Calculated properties

Crystal  System  Method  Remark  Result
HCO adsorbed on Ru(0001) precovered with 2.9 CH2CHCH2 per nm²  1.02 nm² cell  rev-vdW-DF2  an adsorbed state may be short-lived  net adsorbate charge (Bader partitioning of the electron density) -0.67 e; adsorption-induced work function change 0.14 eV; highest unscaled harmonic adsorbate frequency ω_max 2820 cm-1
non-crystalline Ga-Zn oxide of metal composition Ga:Zn = 1:1  O atom (bonded to 2 Ga and 2 Zn; 3.11 Å from the defect) at interstitial H (charge -1; as a hydroxyl; nearest metals Zn at 2.2 Å, Zn at 2.4 Å, Ga at 2.5 Å, Ga at 3.0 Å and Ga at 3.0 Å)  r²SCAN  not checked against measurements; a learned potential made the glass; metals trap two of the electrons; includes a lasting rearrangement of the glass; without the cell's charged background, about 0.2 eV higher per unit of positive charge; with the core hole its sign may differ  initial-state O 1s core-level shift (CLS) from the mean O binding energy in the defect-free film 0.14 eV; initial-state ΔBE(O 1s) vs. the same atom without the defect -0.22 eV
amorphous In-Ga-Zn-O (In:Ga:Zn = 4:1:1)  O atom (bonded to 4 In; 3.46 Å from the defect) at interstitial H (charge -1; as a hydroxyl; nearest metals Zn at 2.4 Å, In at 2.5 Å, Zn at 2.7 Å, In at 2.8 Å and In at 3.0 Å)  r²SCAN  such values missed their lab check; a learned potential made the glass; it may ionize in a larger cell; metals trap two of the electrons, and in HSE06 such forms are almost never as stable as charge +1; the sign means little, as η is near 1  ¹⁷O quadrupole coupling constant (C_Q) -1.82 MHz; quadrupole asymmetry parameter η 0.95
a single O adatom on Re(0001)  -  r²SCAN+rVV10  -  closest Re separation at the diffusion saddle point (lowest-barrier hop) 1.94 Å; zTS − z_top(clean) for the lowest-barrier hop 1.37 Å; Bader charge at the saddle point for the most favorable hop -1.01 e; absolute value of the Hirshfeld-projected spin moment on the adatom, easiest-hop TS 0.00 Bohr magnetons